HSE06 with spin–orbit coupling gives conduction electrons in strontium pyrotantalate (Sr₂Ta₂O₇) (space group Cmc2₁, #36) a S at carrier concentration 1e+18 cm⁻³ and T = 300 K of -503 μV K⁻¹, a S at carrier concentration 1e+19 cm⁻³ and T = 300 K of -307 μV K⁻¹, a S at carrier concentration 1e+20 cm⁻³ and T = 300 K of -131 μV K⁻¹ and a S at carrier concentration 1e+21 cm⁻³ and T = 300 K of -34 μV K⁻¹.